First-principles data

## 2H-molybdenum disulfide, hydrogen at an interstitial site
r2SCAN+rVV10 results
unpaired electron count at charge +1: 0.0
unpaired electron count at charge 0: 1
unpaired electron count at charge -1: 0.0
H local moment for q = 0 (PAW sphere): 0.07 μ_B